Within MACE-MPA-0 (machine-learned potential), orthorhombic Ti5NbHf2Si8 (Pmm2) (under biaxial strain of -2.4% in the (010) plane) is found to have an energy relative to the unstrained cell of 5.880 meV/atom and a mean in-plane stress, positive in tension of -2.608 GPa.